cubic ScN(100)/TiO2(100) [P4_2/mnm]; r2SCAN+rVV10 with HSE06 band edges; hole barrier from ScN into TiO2 2.93 eV; electron barrier from TiO2 into ScN 0.476 eV
I4/mcm Nb5Ge3(101) on Fm-3m K2Te(111); r2SCAN+rVV10; minimum atom–atom distance between film and substrate 2.99 Å; interfacial dipole energy 2.64 eV